First-principles data

Crystal, Case, Method, Remark, Shift of the vacuum level from the unmodified surface (against the potential deep in the slab) [eV]
"initially bare bixbyite Y2O3(111), after replacing 6.2 O per nm² by S", 1.94 nm² cell, r2SCAN+rVV10, "a rebuilt layer, which a real surface needn't reach", 2.08